1. trigonal InSiTe3 (space group P-31m), +0.8% biaxial strain parallel to (0001): MACE-MPA-0+D3(BJ) (machine-learned potential) strain-induced change in total energy 1.127 meV atom⁻¹, mean in-plane stress (negative in compression) 0.724 GPa
2. NaZnAsO4 (space group I-4), -2% uniaxial strain along [100]: r2SCAN meta-GGA strain-induced change in total energy 0.596 meV atom⁻¹, σ (uniaxial, tension positive) -0.663 GPa
3. tetragonal ordered In0.6Al0.4P (space group I-4m2), -1% biaxial strain parallel to (001): rVV10 strain-induced change in total energy 1.519 meV atom⁻¹, mean in-plane stress (negative in compression) -1.003 GPa
4. zincblende indium phosphide (space group F-43m), under +2.4% shear between [110] and [001]: WC strain-induced change in total energy 1.983 meV atom⁻¹, τ 1.044 GPa
5. monoclinic K2Li2PtO4 (space group C2/m), under uniaxial strain of +1% in the [001] direction, other dimensions fixed: r2SCAN meta-GGA strain-induced change in total energy 0.481 meV atom⁻¹, σ (uniaxial, tension positive) 1.258 GPa
6. trigonal In2NP (space group P3m1), +1.5% biaxial strain parallel to (0001): vdW-DF3-opt2 strain-induced change in total energy 3.507 meV atom⁻¹, mean in-plane stress (negative in compression) 1.830 GPa
7. tetragonal Al6P5As (space group P-4m2), uniaxial strain ∥ [001]: +1.6%: SOGGA11 strain-induced change in total energy 1.186 meV atom⁻¹, σ (uniaxial, tension positive) 1.184 GPa
8. trigonal CsCdTlCl6 (space group P312), -1.5% biaxial strain parallel to (0001): MACE-MPA-0 (machine-learned potential) strain-induced change in total energy 1.609 meV atom⁻¹, mean in-plane stress (negative in compression) -0.456 GPa
9. rhombohedral Ba2La4SO7 (space group R3m), +1.5% biaxial strain parallel to (0001): r2SCAN meta-GGA strain-induced change in total energy 4.464 meV atom⁻¹, mean in-plane stress (negative in compression) 2.167 GPa
10. orthorhombic InBiO4 (space group Cmmm), +0.75% biaxial strain parallel to (001): r2SCAN meta-GGA strain-induced change in total energy 1.082 meV atom⁻¹, mean in-plane stress (negative in compression) 1.714 GPa
11. monoclinic Pd4AuSn (space group C2/m), uniaxial strain ∥ [001]: -1.5%: SevenNet-0 (machine-learned potential) strain-induced change in total energy 0.629 meV atom⁻¹, σ (uniaxial, tension positive) -0.875 GPa
12. cubic magnesium silicide (Mg2Si) (space group Fm-3m), +1% biaxial strain parallel to (001): PET-MAD-S 1.6 (machine-learned potential) strain-induced change in total energy 1.892 meV atom⁻¹, mean in-plane stress (negative in compression) 1.407 GPa
13. L12 Pd3Sn (space group Pm-3m), +3.6% biaxial strain parallel to (001): r2SCAN meta-GGA strain-induced change in total energy 23.26 meV atom⁻¹, mean in-plane stress (negative in compression) 5.953 GPa
14. Cu2HgSiSTe2Se (space group Cm), +1.2% shear strain between [001] and [010]: DFT (PBEsol) strain-induced change in total energy 0.273 meV atom⁻¹, τ 0.307 GPa
15. rhombohedral Sc3S2 (space group R-3m), uniaxial strain ∥ [0001]: +2.4%: SevenNet-l3i5 (machine-learned potential) strain-induced change in total energy 2.933 meV atom⁻¹, σ (uniaxial, tension positive) 2.037 GPa
16. rhombohedral ordered In1.5Ga0.5S1.5Se1.5 (space group R3), -3% biaxial strain parallel to (0001): r2SCAN meta-GGA strain-induced change in total energy 20.39 meV atom⁻¹, mean in-plane stress (negative in compression) -4.862 GPa
17. rhombohedral ordered Cs0.5K0.5Br0.5I0.5 (space group R3m), uniaxial strain ∥ [0001]: -1%: DFT (PBEsol) strain-induced change in total energy 0.133 meV atom⁻¹, σ (uniaxial, tension positive) -0.094 GPa
18. hexagonal cadmium selenide, -1.5% biaxial strain parallel to (11-20): bond-order (force field) strain-induced change in total energy 3.197 meV atom⁻¹, mean in-plane stress (negative in compression) -1.325 GPa
19. K2NiF4-type barium orthostannate, under uniaxial strain of +2% in the [110] direction, other dimensions fixed: r2SCAN meta-GGA strain-induced change in total energy 3.803 meV atom⁻¹, σ (uniaxial, tension positive) 3.614 GPa
20. trigonal Cd4Hg2STe5 (space group P3m1), +2% biaxial strain parallel to (0001): DFT (PBEsol) strain-induced change in total energy 5.760 meV atom⁻¹, mean in-plane stress (negative in compression) 1.349 GPa
21. cubic zinc sulphide, uniaxial strain ∥ [001]: +2%: vdW-DF3-opt1 strain-induced change in total energy 1.176 meV atom⁻¹, σ (uniaxial, tension positive) 1.184 GPa
22. cubic strontium aluminum niobate (Sr2AlNbO6) (space group Fm-3m), +2% biaxial strain parallel to (001): DFT (PBEsol) strain-induced change in total energy 9.162 meV atom⁻¹, mean in-plane stress (negative in compression) 6.292 GPa
23. CuAgHgSnS4 (space group I-4), +1.5% biaxial strain in the (001) plane: r2SCAN meta-GGA strain-induced change in total energy 1.720 meV atom⁻¹, mean in-plane stress (negative in compression) 0.790 GPa
24. triclinic ordered CaAs0.25P2.75 (space group P1), +1% biaxial strain parallel to (100): DFT (PBEsol) strain-induced change in total energy 0.900 meV atom⁻¹, mean in-plane stress (negative in compression) 0.672 GPa